Compound, Case, Functional, Remark, Harmonic wavenumber of the band's lowest mode [cm-1], Harmonic wavenumber of the band's highest mode [cm-1]
α-cristobalite SiO2(101) with 4.9 single silanols per nm², "band of the antisymmetric C-H stretch of CH3 bonded to O (2 modes per cell) at the reacting site after the step O-HfCl3* + MeOH → O-HfCl2(OMe)* + HCl (earlier: HfCl4 binds at O-H and loses Cl as HCl), 1.6 nm² cell", r2SCAN+rVV10, such values missed their lab check in r2SCAN+rVV10; the product may have lower forms, 3084, 3088